DFT results

Formula  Symmetry  Case  Functional  Result
Ga7As6Sb  R3m  -  PET-OMAD-S (machine-learned potential)  shear modulus (Hill average) 35.64 GPa; Young's modulus (Hill average) 89.18 GPa; elastic constant C11 112.8 GPa; elastic constant C12 34.98 GPa; elastic constant C13 29.45 GPa; elastic constant C33 123.7 GPa
MoN  P6_3/mmc  +0.8% biaxial strain parallel to (0001)  r²SCAN  density of states within about 0.2 eV of the Fermi level 0.369 states/eV per atom; energy relative to the unstrained cell 2.784 meV/atom; mean in-plane stress, positive in tension 5.632 GPa